DFT results

We ran HSE06 ΔSCF on r²SCAN geometries on the O atom (of those within 4 Å) whose 1s level changes most at interstitial H (charge -1) in amorphous InGaZnO4 of low density (5.24 g/cm³) (remark: not checked against measurements; a learned potential made the glass; without the cell's charged background, about 0.2 eV higher per unit of positive charge; some sites aren't minima in HSE06; some sites include a lasting rearrangement of the glass; most sites probably have a lower form) and found that its O 1s BE shift vs. the defect-free film's O mean (average of the 4 sites with 1 In, 1 Ga, and 1 Zn nearest neighbors) is -0.45 eV and its O 1s BE shift vs. the defect-free film's O mean (average of the 3 sites with 1 In, 1 Ga, and 2 Zn nearest neighbors) is -0.31 eV.